Within transition-state theory on RPBE//r2SCAN+rVV10, the etch step (*O)3Si(OH) + HF(g) → (*O)2SiF(OH) + *OH (HF breaking the Si-O back bond, with a neighbouring group of the surface as the proton's relay) on amorphous SiO₂ surface bearing 1.4 free OH groups per square nanometer (Si site with initial Si-O bond lengths of 1.62, 1.64, 1.64 and 1.66 Å, cleavage of the 1.64 Å bond, 1.45 nm² surface cell) (remark: r2SCAN+rVV10 missed its lab check on barriers; one patch of a glass that a learned potential made; one site of one small amorphous model; other bonds change too; the surface is metastable, as it has a lower form) is found to have a log10 of the rate of crossing the barrier in s⁻¹ (from the gas at 1 Torr, per free site, 25 °C) of -24.3, a log10 of the rate of crossing the barrier in s⁻¹ (from the gas at 1 Torr, per free site, 250 °C) of -12.9, a log10 of the rate of crossing the barrier in s⁻¹ (from the gas at 1 Torr, per free site, 600 °C) of -6.9 and a log10 of the rate constant of crossing the barrier in s⁻¹ (from the adsorbed state, 25 °C) of -16.7.
Within DFT (r2SCAN), an O atom (bonded to 2 In and 2 Zn; to 1 In and 2 Zn without the defect; 3.71 Å from the defect) at interstitial H (charge -1; as a hydroxyl; nearest metals Zn at 2.6 Å, In at 2.7 Å, In at 2.7 Å, In at 2.8 Å and Zn at 3.0 Å) in amorphous 2:1:2 indium-gallium-zinc oxide (remark: such values missed their lab check; a learned potential made the glass; metals trap two of the electrons, and in HSE06 such forms are almost never as stable as charge +1; includes a lasting rearrangement of the glass) is found to have a quadrupole coupling C_Q of ¹⁷O of 3.96 MHz and a field-gradient asymmetry η of 0.41.
Within r2SCAN on r2SCAN+rVV10 geometries, an isolated slab with 6 metal-atom layers built from bulk ferroelectric Pca21 HfO₂ in the (001) orientation (1 H₂O added per 26 Å² cell on each of the two surfaces, polar c axis, (+) and (−) faces those of the as-cut slab) (remark: the same calculation in r2SCAN+rVV10 missed its lab check; the film left that phase as it relaxed, and what it became depends on the search; rough, as the bare film leaves this phase) is found to have an energy change from the bare film (per H2O taken up, negative if favorable) of -1.290 eV.
Within r2SCAN with HSE06 band edges, the Cuᵢ defect in rhombohedral BaTiO₃ (No. 160) (remark: a lower state may be missing; less sure for a partly filled d or f shell; the host's gap is unsure) is found to have a transition level above valence band (+3/+2) of 1.39 eV, a transition level below conduction band (+3/+2) of 2.57 eV, a transition level above valence band (+2/+1) of 2.59 eV and a transition level below conduction band (+2/+1) of 1.37 eV.
Within DFT (r2SCAN), an O atom (bonded to 1 In, 2 Ga and 1 Zn; 3.07 Å from the defect) at interstitial H (charge -1; as H on metal; nearest metals In at 1.9 Å, In at 2.2 Å, Ga at 2.6 Å, Ga at 2.6 Å and Zn at 2.8 Å) in am-InGaZnO₄ (remark: such values missed their lab check; a learned potential made the glass; usually not the lowest form at this charge) is found to have a quadrupole coupling C_Q of ¹⁷O of -3.43 MHz and a field-gradient asymmetry η of 0.62.
the reaction MoBr4(g) + 4 SiH4(g) → MoSi2(s) + 2 SiBr2(g) + 8 H2(g) was studied in ωB97M-V with measured sublimation enthalpies and rev-vdW-DF2's formation energy of the solid (remark: this method missed its lab check), where its reaction enthalpy at 298 K equals -2.22 eV.
Within DFT (r2SCAN), the Se_{O} defect in rutile SnO₂ (remark: this charge state isn't settled) is found to have a distance from the Se atom to its nearest neighbour, Sn (charge 0) of 2.39 Å and a displacement of the Se atom from the lattice site (charge 0) of 0.60 Å.
monoclinic (P21/c) HfO2 with Y on 6.25% of the cation sites and Ta on 6.25% of the cation sites (clamped to the polar phase's (001) plane at -2% biaxial strain, in its own lowest orientation, one quasi-random Hf28Y2Ta2O64 cell) was studied in DFT (LDA) (remark: not checked against measurements), where its shortest edge of the pseudocubic cell equals 4.889 Å, its middle edge of the pseudocubic cell equals 5.085 Å and its longest edge of the pseudocubic cell equals 5.302 Å.
Within r2SCAN+rVV10, the reaction Hf(NMe2)4 → C8H23HfN4* + H* (by C-H scission; Hf(NMe2)4 = tetrakis(dimethylamido)hafnium) at a full inhibitor layer of pyrrole (bound by pyrrole → C4H4N* + ½ H2; 4.7 per nm²) on W (110), bare (in-plane cell area 1.48 nm²) (remark: an unconfirmed saddle) is found to have a Bader charge of the reacting W atom at the transition state of 0.48 e, a Bader charge of the reacting C atom at the transition state of 0.45 e and a Bader charge of the reacting H atom at the transition state of -0.24 e.
Within DD-r2SCAN, Al on Si's site next to interstitial H in β-Si3N4 (P63/m) (in its lowest form at each charge) (remark: the pair may not be bound; not checked against measurements) is found to have a lowest principal value of the elastic dipole (positive if it expands the crystal) (charge -2, Fermi level at the valence band top) of 11.5 eV, a middle principal value of the elastic dipole (positive if it expands the crystal) (charge -2, Fermi level at the valence band top) of 13.0 eV and a highest principal value of the elastic dipole (positive if it expands the crystal) (charge -2, Fermi level at the valence band top) of 20.0 eV.
Within r2SCAN ΔSCF on r2SCAN+rVV10 geometries, an O atom (bonded to H and O) of intact adsorbed H2O2 on bare Cu(111) (coverage 1.14 per nm²) (remark: at best metastable, as a reacted form is lower) is found to have a core-level O 1s binding energy (from the Fermi level, calibrated to one measured line) of 532.06 eV.
Within PBE0-D3(BJ)//ωB97X-D3(BJ), dissociative electron attachment to gas-phase AlH₂(OH) yielding H⁻ and AlH(OH) (remark: not checked against measurements) is found to have a thermochemical threshold energy at 0 K of 2.78 eV.
A C atom (in C8H24N4Ta; bonded to 3 H and N; one of 8 alike) of the adsorbed product of the step Ta(NMe2)5 → Ta(NMe2)4* + NMe2* on bare (0001)-oriented ruthenium surface (surface concentration Γ = 0.99 nm⁻²) was studied in PBEsol ΔSCF on r2SCAN+rVV10 geometries (remark: not checked against measurements; the product may have lower forms), where its core-level C 1s binding-energy shift (relative to C bonded to 3 H and N in gaseous Ta(NMe2)5, after adding the adsorbate-free surface's work function) equals 0.12 eV.
a pair of neutral Ti and Hf atoms in vacuum (for the lowest state found, signed by the polarity of the hafnium end) was studied in scalar-relativistic r2SCAN, where its dipole moment (1.3 Å apart) equals -0.72 D, its dipole moment (1.4 Å apart) equals -0.75 D, its dipole moment (1.5 Å apart) equals -0.74 D, its dipole moment (1.6 Å apart) equals -0.76 D, its dipole moment (1.8 Å apart) equals -2.15 D and its dipole moment (2 Å apart) equals -1.82 D.
Ag on Si's site in diamond cubic Si (Fd-3m) (charge -2, spin 1/2, about C1 symmetry, nucleus: Ag with 4 Si at 2.40 to 2.44 Å, part of the defect, 2.44 Å from the atom with the most spin) was studied in PBEsol on HSE06 geometries (remark: transition-metal guests' couplings missed their lab check; the orbital term is left out, and may be large), where its isotropic ¹⁰⁷Ag hyperfine coupling a equals 3.38 MHz and its axial ¹⁰⁷Ag hyperfine coupling b (A∥ = a + 2b) equals -10.9 MHz.
Within HSE06 on r2SCAN geometries, a Zn atom (neighbours O at 1.90, 1.98 and 1.98 Å; H at 1.76 Å; nearest metal Zn at 2.99 Å; 1.76 Å from the defect) at an O vacancy holding one H (charge -1; as H on metal; the missing O was bonded to 2 In and 2 Zn; nearest metals Zn at 1.9 Å, In at 1.9 Å, Zn at 2.3 Å, In at 2.6 Å and Zn at 3.7 Å) in amorphous 2:1:3 indium-gallium-zinc oxide (remark: such values missed their lab check; a learned potential made the glass; it may ionize in a larger cell; metals trap two of the electrons, and in HSE06 such forms are almost never as stable as charge +1) is found to have a quadrupole coupling C_Q of ⁶⁷Zn of 24.6 MHz and a field-gradient asymmetry η of 0.85.